r²SCAN predicts that a (0 0 1)-oriented surface of β-bismuth ferrite (Pnma) (d_slab = 5.4 Å) (remark: not the ground state) has a maximum local spin moment of 3.896 μB.
HISS predicts that a (1 0 0)-oriented surface of orthorhombic bismuth manganite (d_slab = 11.2 Å) has a maximum local spin moment of 3.542 μB.